First-principles data

With CAM-B3LYP, we obtain for BaMgLaBiO₅ [Imm2] (remark: doubtful: it includes the strain energy of another functional's geometry) an alloy formation enthalpy from the Immm parent compounds BaMgLa₂O₅ and BaMgBi₂O₅ of -8.021 meV per atom.